Calculated properties

Crystal	System	Method	Remark	Result
a-GaZnO (Ga:Zn = 2:1)	O atom (bonded to 2 Ga and 1 Zn; 3.06 Å from the defect) at interstitial H (charge -1; as H on metal; nearest metals Zn at 1.7 Å, Ga at 1.7 Å, Ga at 2.8 Å, Ga at 3.0 Å and Ga at 3.4 Å)	r2SCAN	not checked against measurements; a learned potential made the glass; usually not the lowest form at this charge; without the cell's charged background, about 0.2 eV higher per unit of positive charge; with the core hole its sign may differ	initial-state contribution to the O 1s binding energy shift from the average over O atoms in the defect-free film 0.06 eV; defect-induced initial-state shift in the O 1s binding energy of the same atom -0.09 eV
Ga2O3 in the amorphous state	O atom (bonded to 3 Ga; 2.65 Å from the defect) at an O vacancy holding two H (charge 0; as two H on metals; the missing O was bonded to 3 Ga; nearest metals Ga at 1.6 Å, Ga at 2.0 Å, Ga at 2.1 Å, Ga at 3.0 Å and Ga at 3.6 Å)	r2SCAN	not checked against measurements; a learned potential made the glass; with the core hole its sign may differ	initial-state contribution to the O 1s binding energy shift from the average over O atoms in the defect-free film 0.41 eV; defect-induced initial-state shift in the O 1s binding energy of the same atom 0.09 eV
a-InZnO (In:Zn = 5:1)	O atom (bonded to 4 In; 3.49 Å from the defect) at an O vacancy holding one H (charge +1; as H on metal; the missing O was bonded to 3 In; nearest metals In at 2.0 Å, In at 2.3 Å, In at 2.3 Å, Zn at 3.0 Å and In at 3.4 Å)	r2SCAN	not checked against measurements; a learned potential made the glass; without the cell's charged background, about 0.2 eV higher per unit of positive charge; with the core hole its sign may differ	initial-state contribution to the O 1s binding energy shift from the average over O atoms in the defect-free film 0.23 eV; defect-induced initial-state shift in the O 1s binding energy of the same atom 0.13 eV
a-InGaO (In:Ga = 3:1)	O atom (bonded to 2 In and 1 Ga; 3.26 Å from the defect) at an O vacancy (charge +2; the missing O was bonded to 2 In and 1 Ga; nearest metals Ga at 2.0 Å, In at 2.5 Å, In at 3.0 Å, In at 3.2 Å and Ga at 3.4 Å)	r2SCAN	not checked against measurements; a learned potential made the glass; includes a lasting rearrangement of the glass; without the cell's charged background, about 0.2 eV higher per unit of positive charge; with the core hole its sign may differ	initial-state contribution to the O 1s binding energy shift from the average over O atoms in the defect-free film -0.40 eV; defect-induced initial-state shift in the O 1s binding energy of the same atom -0.07 eV
amorphous oxide with a metal composition of In:Ga:Zn = 10:1:1	O atom (bonded to 4 In; 3.47 Å from the defect) at interstitial H (charge +1; as a hydroxyl; nearest metals In at 2.4 Å, In at 2.6 Å, In at 2.7 Å, In at 2.8 Å and In at 3.1 Å)	r2SCAN	not checked against measurements; a learned potential made the glass; without the cell's charged background, about 0.2 eV higher per unit of positive charge; with the core hole its sign may differ	initial-state contribution to the O 1s binding energy shift from the average over O atoms in the defect-free film 0.08 eV; defect-induced initial-state shift in the O 1s binding energy of the same atom -0.02 eV
amorphous oxide with a metal composition of In:Ga:Zn = 2:1:3	O atom (bonded to 4 Zn; to 1 In and 4 Zn without the defect; 2.83 Å from the defect) at interstitial H (charge -1; as a hydroxyl; nearest metals Ga at 2.3 Å, In at 2.7 Å, Zn at 2.7 Å, In at 2.9 Å and In at 3.0 Å)	r2SCAN	not checked against measurements; a learned potential made the glass; the structure isn't a minimum in HSE06; it may ionize in a larger cell; metals trap two of the electrons, and in HSE06 such forms are almost never as stable as charge +1; without the cell's charged background, about 0.2 eV higher per unit of positive charge; with the core hole its sign may differ	initial-state contribution to the O 1s binding energy shift from the average over O atoms in the defect-free film 0.46 eV; defect-induced initial-state shift in the O 1s binding energy of the same atom -0.31 eV
amorphous oxide with a metal composition of In:Ga:Zn = 3:1:2	O atom (of a hydroxyl; neighbours Zn at 1.95 Å (which has 4 O), In at 2.26 Å (5 O), In at 2.47 Å (7 O); H at 0.972 Å; 0.97 Å from the defect) at interstitial H (charge -1; as a hydroxyl; nearest metals Zn at 2.6 Å, In at 2.8 Å, Ga at 2.8 Å, In at 2.8 Å and Zn at 2.9 Å)	r2SCAN	not checked against measurements; a learned potential made the glass; it may ionize in a larger cell; metals trap two of the electrons, and in HSE06 such forms are almost never as stable as charge +1; without the cell's charged background, about 0.2 eV higher per unit of positive charge; with the core hole its sign may differ	initial-state contribution to the O 1s binding energy shift from the average over O atoms in the defect-free film 0.13 eV; defect-induced initial-state shift in the O 1s binding energy of the same atom -0.02 eV
a-InZnO (In:Zn = 2:1)	O atom (bonded to 4 In and 1 Zn; to 3 In and 1 Zn without the defect; 3.01 Å from the defect) at an O vacancy holding one H (charge +1; as H on metal; the missing O was bonded to 2 In and 1 Zn; nearest metals Zn at 1.8 Å, In at 2.1 Å, In at 2.6 Å, In at 3.7 Å and Zn at 3.8 Å)	r2SCAN	not checked against measurements; a learned potential made the glass; includes a lasting rearrangement of the glass; without the cell's charged background, about 0.2 eV higher per unit of positive charge; with the core hole its sign may differ	initial-state contribution to the O 1s binding energy shift from the average over O atoms in the defect-free film 0.12 eV; defect-induced initial-state shift in the O 1s binding energy of the same atom 0.26 eV
amorphous oxide with a metal composition of In:Ga:Zn = 5:1:3	O atom (neighbours Zn at 2.03 Å (which has 5 O), Zn at 2.06 Å (5 O), In at 2.08 Å (5 O), In at 2.32 Å (5 O)), quenched structure 6, no defects	r2SCAN	not checked against measurements; a learned potential made the glass	initial-state contribution to the O 1s binding energy shift from the average over O atoms in the defect-free film -0.06 eV
amorphous oxide with a metal composition of In:Ga:Zn = 1:3:2	O atom (bonded to 1 In, 1 Ga and 2 Zn; 2.54 Å from the defect) at an O vacancy with one H 3.9 Å away (charge -1; as H on metal; the missing O was bonded to 1 Ga and 3 Zn; the metals nearest to the vacant site are Ga at 1.6 Å, Zn at 1.6 Å, Ga at 2.0 Å, Ga at 3.2 Å and Ga at 3.3 Å)	r2SCAN	not checked against measurements; a learned potential made the glass; it may ionize in a larger cell; metals trap two of the electrons, and in HSE06 such forms are almost never as stable as charge +1; without the cell's charged background, about 0.2 eV higher per unit of positive charge; with the core hole its sign may differ	initial-state contribution to the O 1s binding energy shift from the average over O atoms in the defect-free film -0.03 eV; defect-induced initial-state shift in the O 1s binding energy of the same atom 0.11 eV
amorphous oxide with a metal composition of In:Ga:Zn = 4:1:1	O atom (bonded to 3 In and 1 Zn; 3.58 Å from the defect) at an O vacancy (charge +2; the missing O was bonded to 2 In and 1 Ga; nearest metals In at 2.5 Å, Ga at 2.6 Å, In at 2.6 Å, In at 3.2 Å and In at 3.5 Å)	r2SCAN	not checked against measurements; a learned potential made the glass; without the cell's charged background, about 0.2 eV higher per unit of positive charge; with the core hole its sign may differ	initial-state contribution to the O 1s binding energy shift from the average over O atoms in the defect-free film 0.02 eV; defect-induced initial-state shift in the O 1s binding energy of the same atom -0.14 eV
amorphous oxide with a metal composition of In:Ga:Zn = 3:2:1	O atom (bonded to 4 In; 3.73 Å from the defect) at interstitial H (charge +1; as a hydroxyl; nearest metals Zn at 2.3 Å, In at 2.4 Å, In at 2.6 Å, In at 2.7 Å and In at 3.5 Å)	r2SCAN	not checked against measurements; a learned potential made the glass; without the cell's charged background, about 0.2 eV higher per unit of positive charge; with the core hole its sign may differ	initial-state contribution to the O 1s binding energy shift from the average over O atoms in the defect-free film 0.21 eV; defect-induced initial-state shift in the O 1s binding energy of the same atom 0.02 eV
amorphous In-Zn oxide (In:Zn = 1:3)	O atom (bonded to 4 Zn; 3.97 Å from the defect) at interstitial H (charge +1; as a hydroxyl; nearest metals Zn at 2.3 Å, Zn at 2.4 Å, Zn at 2.5 Å, Zn at 2.8 Å and In at 3.3 Å)	r2SCAN	not checked against measurements; a learned potential made the glass; includes a lasting rearrangement of the glass; without the cell's charged background, about 0.2 eV higher per unit of positive charge; with the core hole its sign may differ	initial-state contribution to the O 1s binding energy shift from the average over O atoms in the defect-free film -0.13 eV; defect-induced initial-state shift in the O 1s binding energy of the same atom 0.04 eV
amorphous In-Zn oxide (In:Zn = 1:2)	O atom (bonded to 3 In and 1 Zn; 3.54 Å from the defect) at interstitial H (charge -1; as a hydroxyl; nearest metals Zn at 2.2 Å, Zn at 2.4 Å, Zn at 2.5 Å, In at 2.7 Å and In at 2.7 Å)	r2SCAN	not checked against measurements; a learned potential made the glass; metals trap two of the electrons, and in HSE06 such forms are almost never as stable as charge +1; includes a lasting rearrangement of the glass; without the cell's charged background, about 0.2 eV higher per unit of positive charge; with the core hole its sign may differ	initial-state contribution to the O 1s binding energy shift from the average over O atoms in the defect-free film 0.03 eV; defect-induced initial-state shift in the O 1s binding energy of the same atom 0.07 eV
a-InGaO (In:Ga = 1:2)	O atom (bonded to 2 In and 1 Ga; 2.48 Å from the defect) at interstitial H (charge +1; as a hydroxyl; nearest metals Ga at 2.3 Å, Ga at 2.4 Å, In at 2.5 Å, Ga at 3.0 Å and In at 3.0 Å)	r2SCAN	not checked against measurements; a learned potential made the glass; without the cell's charged background, about 0.2 eV higher per unit of positive charge; with the core hole its sign may differ	initial-state contribution to the O 1s binding energy shift from the average over O atoms in the defect-free film -0.23 eV; defect-induced initial-state shift in the O 1s binding energy of the same atom 0.05 eV
amorphous In-Ga-Zn oxide (In:Ga:Zn = 3:1:1)	O atom (of a hydroxyl; neighbours Zn at 1.94 Å (which has 4 O), In at 2.29 Å (5 O), In at 2.33 Å (6 O); H at 0.969 Å; 0.97 Å from the defect) at interstitial H (charge +1; as a hydroxyl; nearest metals Zn at 2.3 Å, Zn at 2.5 Å, In at 2.6 Å, In at 2.8 Å and In at 2.8 Å)	r2SCAN	not checked against measurements; a learned potential made the glass; includes a lasting rearrangement of the glass; without the cell's charged background, about 0.2 eV higher per unit of positive charge; with the core hole its sign may differ	initial-state contribution to the O 1s binding energy shift from the average over O atoms in the defect-free film 0.50 eV; defect-induced initial-state shift in the O 1s binding energy of the same atom 0.02 eV